Formula  Symmetry  System  Theory  Remark  Average electron effective mass [m₀]
Hf3S4Se2  -  2D sheet, biaxially strained in plane by -0.75%  GLLB-SC  doubtful  0.43
strontium tin titanium oxide Sr2SnTiO6  P4/mmm, No. 123  -  DFT (PBEsol)  doubtful  0.64
macedonite (lead titanium oxide)  -  uniaxial strain ε = -0.8% along [110]  optB88-vdW  doubtful  0.80
yttrium hafnate pyrochlore  -  uniaxial strain ε = +0.5% along [110]  DFT (PBE)  doubtful: the differences between the cells may be largely numerical noise or rounding  0.64
antimony(III) iodide  P63, No. 173  uniaxial strain ε = -2.4% along [11-20]  rev-vdW-DF2  -  0.43
AgAlPt3O8  R3m  -2% biaxial strain in the (0001) plane  DFT (PBEsol)  -  0.96
WMoSe2Te2  P3m1, No. 156  +1.5% biaxial strain parallel to (0001)  r2SCAN meta-GGA  -  0.51
yttrium scandium gallium nitride YSc3Ga2N6  Pmm2, No. 25  -  DFT (PBE)  -  0.38